Task: estimate the one-shot HSE06 on r²SCAN+rVV10 orbitals and geometries result for a free-standing (-111) film of 2 cation layers cut from monoclinic (P21/c) HfO2 (with 4 H2O taken up on each face per 44 Å² cell) (remark: not checked against measurements; some molecules are loosely bound and turn easily; sensitive to the arrangement of H; the k-mesh can miss a band edge).
Answer: electron affinity measured from the bulk EC to the mean of the two surface vacuum levels 0.34 eV

Task: estimate the r²SCAN+rVV10 result for a free-standing (111) film of 5 cation layers cut from monoclinic (P21/c) Hf0.5Zr0.5O2 (Hf and Zr in alternate planes, with 4 H2O taken up on each face per 49 Å² cell) (remark: not checked against measurements; sensitive to the arrangement of H; the k-mesh can miss a band edge).
Answer: electron affinity (EA) from the bulk conduction band minimum, higher-vacuum-level face 2.14 eV and bulk-referenced electron affinity (lower-vacuum-level side) 2.03 eV

Q: What does one-shot HSE06 on r²SCAN+rVV10 orbitals and geometries give for a free-standing (110) film of 8 cation layers cut from monoclinic (P21/c) ZrO2 (with 1 HCl taken up on each face per 39 Å² cell) (remark: not checked against measurements; sensitive to the arrangement of H; the k-mesh can miss a band edge)?
A: The electron affinity measured from the bulk EC to the mean of the two surface vacuum levels is 3.56 eV.